{"formula": "fourth transition state in the aqueous cleavage of the Si-O bond of Si(OSiH3)3-OH (a cluster model of SiO2) by water (helped by NH3)", "case": "3 further explicit waters, etchant at 1 mol/L, associative path; at this point: Si-O breaks", "xc": "ωB97M-V/SMD//B3LYP-D4", "WBI(Si–O_leaving)": 0.22, "IAO partial charge of the central Si [e]": 1.88, "charge of the departing O atom in the intrinsic atomic orbital basis [e]": -0.71}
{"formula": "wurtzite AlN", "sg": "P63mc", "case": "Ga on Al's site next to a vacancy of N, charge 0, spin 1/2, about C1 symmetry, nucleus: Ga with 3 N at 1.97 to 2.00 Å, part of the defect and with the most spin", "xc": "HSE06 hybrid DFT", "remark": "the isotropic part lacks core polarization", "smallest-magnitude principal value of the ⁶⁹Ga hyperfine tensor [MHz]": 1914, "intermediate-magnitude principal value of the ⁶⁹Ga hyperfine tensor [MHz]": 1917, "gallium-69 hyperfine parameter along the principal axis of strongest coupling [MHz]": 2083}
{"formula": "MoCl₄(ads) → MoCl₃(ads) + Cl(ads) on Mo(321) at an O precoverage of 10.8 nm⁻²", "case": "1.11 nm² cell", "xc": "r2SCAN+rVV10//rev-vdW-DF2", "remark": "the same calculation in rev-vdW-DF2 missed its lab check on clean surfaces' barriers; the layer rearranges into a higher form than its reference, and a lower one may exist", "transition-state energy referenced to the vapor-phase reactant [eV]": -3.12, "ΔΔE_TS (covered − clean, each vs. gas phase) [eV]": 3.04}
{"formula": "alpha-quartz GeO₂", "sg": "P3₁21", "case": "O-site vacancy, net spin 1 μB at charge +1 and 0 μB at charge 0, in a metastable form at charge +1", "xc": "r2SCAN + one-dimensional multiphonon theory with HSE06 coupling", "remark": "one charge is never the lowest (negative U); other routes probably dominate; such values missed their lab check badly, and real capture can be far faster", "electron capture cross section by direct multiphonon emission at 300 K for the defect in charge state +1 [cm²]": 1.1e-19}
{"formula": "clean niobium (110) surface", "case": "ordered monolayer of the phosphonic acid C18H39O3P (R-PO(OH)2 → RPO3H* + ½ H2, R = octadecyl), 5.21 molecules per nm², 2 per cell", "xc": "rev-vdW-DF2", "remark": "this kind of calculation missed its lab check", "monolayer thickness d between the uppermost atoms of the uncoated substrate and of the molecules, neglecting H [Å]": 24.0}
{"formula": "single W adatom on single-layer WSe₂ with its in-plane lattice constant expanded by 1.5% in both directions", "xc": "r2SCAN+rVV10", "remark": "this method missed its lab check on metal adatoms; the adatom is metastable, as it's lower once it enters or rearranges the surface", "ΔE_ads from the free atom (negative = exothermic) [eV]": -1.254}
{"formula": "low-density amorphous structure of InGaZnO₄ at 5.53 grams per cubic centimetre", "case": "O atom (neighbours Ga at 1.85 Å (which has 4 O), Ga at 1.89 Å (4 O), Zn at 2.03 Å (4 O); 2.53 Å from the defect) at an O vacancy (charge +2; the missing O was bonded to 1 In, 1 Ga and 1 Zn; nearest metals Zn at 2.4 Å, In at 2.5 Å, Ga at 2.7 Å, Zn at 3.0 Å and In at 3.2 Å), 1 eV broadening, energy scale calibrated to ZnO's measured peak", "xc": "r2SCAN with half a core hole", "remark": "not checked against measurements; a learned potential made the glass", "absorption cross-section at the only O K-edge peak [Mb]": 1.54}
{"formula": "zinc-blende ZnS", "sg": "F-43m", "case": "interstitial Ti", "xc": "DD-RSH-CAM", "remark": "a lower state may be missing; less sure for a partly filled d or f shell; the guest may have taken a host atom's site; this method missed its lab check", "donor level (+/0) above Ev [eV]": 3.94, "donor level (+/0) below Ec [eV]": 0.16}